Computed values

When zinc-blende Si₀.₅Ge₀.₅ (1 1 0) (H-terminated 9.9 Å slab) is calculated with DFT-PBE, the film thickness t between the outermost non-hydrogen atom centers is 7.850 Å and the d_min (non-H atoms only) is 2.405 Å.